Computed values

| Formula | Symmetry | System | Method | Result |
|---|---|---|---|---|
| CdSnAsP | I2_12_12_1 | - | HSE06 with spin-orbit coupling | calculated band-gap energy 0.69 eV |
| HgGa4As4S | R3m | (11-20) slab | HSE06, as a correction to r2SCAN+rVV10 | ionization energy I from DFT-HSE06 5.43 eV; depth of the HSE06 conduction band edge below the vacuum level at the most stable surface 4.27 eV |